Simulation summary

formula & space group & case & method & formation energy E$_f$ [eV] \\
\hline
InAl$_5$P$_5$Sb & #8 & neutral missing P atom (v$_\text{P}$) (site 3 of 5), 36-atom cell, from the pure elements & DFT (r2SCAN) & 4.46 \\